{"formula": "TaV2N3", "sg": "P31m", "xc": "vdW-DF2", "formation energy from the elements [eV per atom]": -0.85}